DFT results

Q: What does PET-MAD-S 1.6+D3(BJ) (machine-learned potential) give for C$_{6}$H$_{12}$Se$_{2}$ (P$\bar{1}$) (pressure: 1.5 GPa)?
A: The volume is 9.2 Å³ per atom.